Computed values

clean Si(111)-(2×2) with adatoms, reaction H2S(g) → SH* + H* (dissociative adsorption; SH goes to the Si adatom and H to the Si rest atom) at an adatom and the nearest rest atom (bare Si and bare Si), periodic surface cell, 1.54 nm²
functional: r2SCAN+rVV10
remark: not checked against measurements
adsorption energy before reaction (negative if bound): -0.38 eV
reaction energy (from the separated reactants to the product): -2.33 eV

amorphous Si2N2O with 1.7 NH2, 3.4 OH and 3.4 NH per nm², etch step (*NH)2(*O)Si(OH) + HCl(g) → (*NH)2(*O)SiCl + H2O(g) (HCl replacing OH), at the Si that starts bonded to O at 1.62, O at 1.66, N at 1.70 and N at 1.73 Å, whose 1.62 Å bond breaks, 1.18 nm² cell
functional: RPBE//r2SCAN+rVV10
remark: not checked against measurements; a proton is already shared or passed in the adsorbed state; one patch of a glass that a learned potential made; one site of one small amorphous model; the surface is metastable, as it has a lower form
adsorption energy before reaction (negative if bound): -0.32 eV

α-cristobalite SiO2(101) with 2.4 OSiMe3 and 2.4 OH per nm², reaction O-H* + WF6 → O-WF5* + HF (first ligand exchange), 1.63 nm² cell
functional: HSE06-D3(BJ)//r2SCAN+rVV10 with a ωB97M-V cluster correction
remark: not checked against measurements
adsorption energy before reaction (negative if bound): -0.36 eV
reaction energy (from the separated reactants to the separated products): 0.00 eV
reaction energy (from the separated reactants to the adsorbed products, before desorption): -0.42 eV
desorption energy of the gaseous product: 0.41 eV

otherwise hydrogen-covered germanium (001)-(2×1) surface, reaction SiH2Cl2(g) → SiH2Cl* + Cl* (dissociative adsorption; SiH2Cl goes to the Ge atom and Cl to the Sn atom) at neighbouring atoms of two dimers in one row (bare Ge and bare Sn), periodic surface cell, 2.56 nm²
functional: rev-vdW-DF2//r2SCAN+rVV10
remark: not checked against measurements
adsorption energy before reaction (negative if bound): -0.44 eV
reaction energy (from the separated reactants to the product): -1.28 eV

(100)-(2×1) Si0.5Ge0.5 with one Cl on each dimer atom, etch step (*Ge)2(*GeCl)SiCl + Cl(g) → (*Ge)2SiCl2 + *GeCl• (Cl• breaking the Si-Ge dimer bond, from the Si side), Si site, starting bonds (Å): Cl 2.04, Ge 2.38, Ge 2.39, Ge 2.46, cell 1.22 nm²
functional: HSE06-D3(BJ)//r2SCAN+rVV10 with a ωB97M-V cluster correction
remark: not checked against measurements; one random arrangement of the alloy; without the halogen atom's spin-orbit coupling
adsorption energy before reaction (negative if bound): -0.11 eV
reaction energy (from the separated reactants to the product): -1.93 eV

unpassivated clean AlN(10-10) surface, reaction SiH4(g) → SiH3* + H* (dissociative adsorption; SiH3 goes to the Al atom and H to the N atom) at two top atoms that face each other across a trough (bare Al and bare N), periodic surface cell, 1.23 nm²
functional: RPBE//r2SCAN+rVV10
remark: not checked against measurements
adsorption energy before reaction (negative if bound): -0.03 eV
reaction energy (from the separated reactants to the product): -1.03 eV

(-111) surface of β-ZrF4, ligand transfer F* + SiCl2(CH3)2 → Cl* + SiFCl(CH3)2, which hands Cl to a top Zr atom (originally bonded to 6 F), 1.80 nm^2 surface supercell
functional: rev-vdW-DF2//r2SCAN+rVV10
remark: not checked against measurements
adsorption energy before reaction (negative if bound): -0.51 eV
reaction energy (from the separated reactants to the separated products): -0.14 eV
reaction energy (from the separated reactants to the adsorbed products, before desorption): -0.50 eV
desorption energy of the gaseous product: 0.36 eV

clean InAs(110), reaction H2O(g) → OH* + H* (dissociative adsorption; OH goes to the In atom and H to the As atom) at two bonded surface atoms (bare In and bare As), 1.57 nm² cell
functional: RPBE//r2SCAN+rVV10
remark: not checked against measurements
adsorption energy before reaction (negative if bound): -0.40 eV
reaction energy (from the separated reactants to the product): 0.65 eV

fluorinated anatase TiO2(001), with 4.7 terminal F per nm², etch step HBr(g) → Br (on 1 Ti) + H (on 1 O), with the surface's Ti-F formed (HBr splitting its H-Br bond, starting over Ti and O), 1.28 nm² cell
functional: r2SCAN+rVV10
remark: not checked against measurements
adsorption energy before reaction (negative if bound): -0.30 eV
reaction energy (from the separated reactants to the product): -0.85 eV

3C-SiC(001)-2×1 with the rest of the surface covered by H, reaction SiHCl3(g) → SiHCl2* + Cl* (dissociative adsorption) at the two atoms of one dimer (bare Si and bare Si), periodic surface cell, 1.52 nm²
functional: RPBE//r2SCAN+rVV10
remark: not checked against measurements
adsorption energy before reaction (negative if bound): 0.29 eV
reaction energy (from the separated reactants to the product): -1.65 eV

germanium (100)-(2×1) whose dimers each hold one SH and one hydrogen, with all SH on the same side of the row, etch step (*Ge)2(*GeH)Ge(SH) + HBr(g) → (*Ge)2GeBr(SH) + *GeH2 (HBr breaking the Ge-Ge dimer bond), site atom Ge initially bonded to S (2.26 Å) and three Ge (2.45, 2.46, 2.50 Å), 1.28 nm² supercell
functional: rev-vdW-DF2//r2SCAN+rVV10
remark: not checked against measurements
adsorption energy before reaction (negative if bound): -0.34 eV
reaction energy (from the separated reactants to the product): -0.02 eV
reaction energy (from the separated reactants to the product, at the best site found): -0.40 eV

otherwise adsorbate-free InN(10-10) surface, reaction H2(g) + CH3* → H* + CH4(g) (exchange with a surface group; the molecule's H atom bonds to the surface group's C atom, and the rest of the molecule stays on the surface) at a surface In atom, H* on an N next to the site, 1.61 nm² cell
functional: rev-vdW-DF2//r2SCAN+rVV10
remark: not checked against measurements
adsorption energy before reaction (negative if bound): -0.10 eV
reaction energy (from the separated reactants to the separated products): 0.10 eV
reaction energy (from the separated reactants to the adsorbed products, before desorption): -0.13 eV
desorption energy of the gaseous product: 0.24 eV

unpassivated clean GaN(10-10) surface, reaction NH3(g) → NH2* + H* (dissociative adsorption; NH2 goes to the Ga atom and H to the N atom) at two top atoms that face each other across a trough (bare Ga and bare N), periodic surface cell, 1.32 nm²
functional: HSE06-D3(BJ)//r2SCAN+rVV10
remark: not checked against measurements
adsorption energy before reaction (negative if bound): -1.64 eV
reaction energy (from the separated reactants to the product): -1.71 eV

H-terminated diamond(111), one H per top-layer C atom, etch step (*C)3CH + H2O(g) → (*C)2CH(OH) + *CH (H2O breaking the C-C back bond), supercell cross-section 0.88 nm²
functional: HSE06-D3(BJ)//r2SCAN+rVV10 with a CCSD(T) cluster correction
remark: not checked against measurements
adsorption energy before reaction (negative if bound): -0.10 eV
reaction energy (from the separated reactants to the product): 5.46 eV

amorphous form of HfOF2, ligand transfer F* + Sn(acac)2 → acac* + SnF(acac), which hands acac to a top Hf atom (originally bonded to 6 F), 1.39 nm^2 surface supercell
functional: HSE06-D3(BJ)//r2SCAN+rVV10
remark: not checked against measurements; one site of one small amorphous model
adsorption energy before reaction (negative if bound): -1.31 eV
reaction energy (from the separated reactants to the separated products): -0.88 eV
reaction energy (from the separated reactants to the adsorbed products, before desorption): -1.74 eV
desorption energy of the gaseous product: 0.85 eV

clean GaAs(001)-c(4×4)β, reaction SbH3(g) → SbH2* + H* (dissociative adsorption) at the two atoms of one dimer (bare As and bare As), the dimer is the middle one of its block, 1.28 nm² cell
functional: r2SCAN+rVV10
remark: not checked against measurements
adsorption energy before reaction (negative if bound): -0.32 eV

bare Ni(100) surface, etch step CF4(g) → CF3 (on 3 Ni) + F (on 2 Ni) (CF4 breaking its C-F bond), 0.96 nm^2 surface supercell
functional: rev-vdW-DF2//r2SCAN+rVV10
remark: not checked against measurements
adsorption energy before reaction (negative if bound): -0.13 eV
reaction energy (from the separated reactants to the product): -0.57 eV

(0001)-oriented beta-Si3N4 with surface concentrations of 6.0 NH2/nm2 and 6.0 NH/nm2, reaction N-TaCl4* + N2H4 → N-TaCl3(NHNH2)* + HCl (co-reactant's ligand exchange; following N-H* + TaCl5 → N-TaCl4* + HCl; the grafted Ta is bonded to one N of the surface; one surface proton has also moved), slab area 1.50 nm² per cell
functional: HSE06-D3(BJ)//r2SCAN+rVV10 with a ωB97M-V cluster correction
remark: not checked against measurements
adsorption energy before reaction (negative if bound): -0.99 eV

LaCl3(10-10), ligand transfer Cl* + HI → I* + HCl, which hands I to a top La atom (originally bonded to 8 Cl), 1.96 nm^2 surface supercell
functional: rev-vdW-DF2//r2SCAN+rVV10
remark: not checked against measurements
adsorption energy before reaction (negative if bound): -0.40 eV
reaction energy (from the separated reactants to the separated products): 0.18 eV
reaction energy (from the separated reactants to the adsorbed products, before desorption): -0.13 eV
desorption energy of the gaseous product: 0.31 eV
reaction energy (from the separated reactants to the separated products, in the surface's lowest form found): -0.02 eV

amorphous HfO2 (6.7 F nm⁻²), ligand transfer F* + SiCl3(CH3) → Cl* + SiFCl2(CH3), which hands Cl to a top Hf atom (originally bonded to 5 F and 1 O), 1.19 nm^2 surface supercell
functional: ωB97M-V//r2SCAN+rVV10
remark: not checked against measurements; one patch of a glass that a learned potential made; the surface is metastable, as it has a lower form
adsorption energy before reaction (negative if bound): -0.79 eV
reaction energy (from the separated reactants to the separated products): -0.28 eV
reaction energy (from the separated reactants to the adsorbed products, before desorption): -0.83 eV
desorption energy of the gaseous product: 0.55 eV

5-fold site of α-AlF3(01-12), ligand transfer F* + SiCl(CH3)3 → Cl* + SiF(CH3)3, which hands Cl to a top Al atom (originally bonded to 5 F), 1.92 nm^2 surface supercell
functional: rev-vdW-DF2//r2SCAN+rVV10
remark: not checked against measurements
adsorption energy before reaction (negative if bound): -0.98 eV
reaction energy (from the separated reactants to the adsorbed products, before desorption): -0.92 eV

bare Co(0001), reaction CCTBA → CO* + C11H10Co2O5* (dissociative adsorption), 0.84 nm² cell
functional: r2SCAN+rVV10
remark: not checked against measurements
adsorption energy before reaction (negative if bound): -2.86 eV
reaction energy (from the separated reactants to the product): -2.94 eV
reaction energy (from the separated reactants to the product, at the best site found): -4.73 eV

unpassivated clean GaAs(110) surface, reaction PH3(g) → PH2* + H* (dissociative adsorption; PH2 goes to the Ga atom and H to the N atom) at two bonded surface atoms (bare Ga and bare N), periodic surface cell, 1.35 nm²
functional: HSE06-D3(BJ)//r2SCAN+rVV10
remark: not checked against measurements
adsorption energy before reaction (negative if bound): -0.95 eV
reaction energy (from the separated reactants to the product): -1.80 eV
reaction energy (from the separated reactants to the product, at the best site found): -2.19 eV

unpassivated clean InP(110) surface, reaction GaCl3(g) → GaCl2* + Cl* (dissociative adsorption; GaCl2 goes to the P atom and Cl to the In atom) at two bonded surface atoms (bare In and bare P), periodic surface cell, 1.47 nm²
functional: ωB97M-V//r2SCAN+rVV10
remark: not checked against measurements
adsorption energy before reaction (negative if bound): -2.54 eV
reaction energy (from the separated reactants to the product): -1.99 eV